Cu at the coincidence interface of Ir(111) with β-Si3N4(0001), most stable site, one solute atom per 1.60 nm², matched at 25:3 surface cells, rotated by 30°, Si3N4 strained by 3.2% and 3.2% by r2SCAN (remark: an idealized interface, with no sites tried inside the Si3N4) → d_min(Cu-Ir) at the Cu solute 2.55 Å, d_min(Cu-N) at the Cu solute 3.09 Å, d_min(Cu-Si) at the Cu solute 3.44 Å, atoms-in-molecules (AIM) charge of the Cu solute atom 0.38 e, magnetic moment of the Cu solute (Hirshfeld) 0.00 μ_B, Voronoi volume V_V of solute Cu 16.2 Å^3